DFT results

1. antiperovskite Co₃SnC, Sn-site As (AsSn), 1 in 7: PBEsol+DMFT largest local d moment surviving at long times in the paramagnet 0.343 μB, max. d-shell μ_inst 1.446 μB
2. PtCuAl, (110) film, about 8 Å thick, with Co for the outermost Cu: PBEsol+DMFT largest local d moment surviving at long times in the paramagnet 1.557 μB, max. d-shell μ_inst 1.807 μB, effective mass enhancement 2.703